Computed values

1. h-BN in No. 194, V_{N}-Be_{B} associate, at the measured lattice, charge +1, spin 1/2, about Cs symmetry, nucleus: B with 3 N at 1.43 to 1.48 Å, 2.39 Å from the atom with the most spin, mean of 2 alike: HSE06 (remark: this charge is never the stable one; in a test radical the isotropic part was over 25% off the all-electron value) boron-11 hyperfine tensor eigenvalue closest to zero 9.70 MHz, intermediate-magnitude principal value of the ¹¹B hyperfine tensor 9.84 MHz, boron-11 HFC principal value (largest in magnitude) 14.9 MHz, core-polarization contribution to the ¹¹B isotropic hyperfine coupling constant -1.24 MHz